| compound | symmetry | method | remark | E_f [eV atom⁻¹] | lab value |
|---|---|---|---|---|---|
| rock-salt MgSe | - | r2SCAN meta-GGA | doubtful: it includes the strain energy of another functional's geometry | -1.46 | formation enthalpy -272 kJ/mol (NaCl type (B1), 298 K) |
| Sr₃PtO₄ | I4/mmm | r2SCAN meta-GGA | - | -2.36 | - |
| SrAg₆F₈ | R3̄ | r2SCAN-L | doubtful: it includes the strain energy of another functional's geometry | -1.67 | - |
| ordered Cd₀.₂₅Mg₀.₇₅S₀.₇₅Se₀.₂₅ | R3m | SOGGA | - | -1.09 | - |
| Mg₂Cu₃As | R3̄m | vdW-DF-cx | - | -0.16 | - |
| HfSiC₂ | Pmc2₁ | vdW-DF3-opt2 | - | -0.19 | - |
| MgLaAg₂Cu₂ | P3̄m1 | r2SCAN meta-GGA | - | -0.13 | - |
| NaPtPS4 | I4/mcm | DFT-LDA | doubtful: it includes the strain energy of another functional's geometry | -0.62 | - |